Formula & Space group & System & Functional & Remark & Electronic DOS in a window of about ±0.4 eV centered on the Fermi energy [states/eV per atom] \\
\hline
TaWSe$_3$Te & P3m1, no. 156 & Sb$_\text{Ta}$ defect (next to 3 Se and 3 Te), 1 in 8 & rev-vdW-DF2 & doubtful: the cells may differ in a second way, such as a distortion that only some of them made, so their differences needn't come from the stated change & 0.351 \\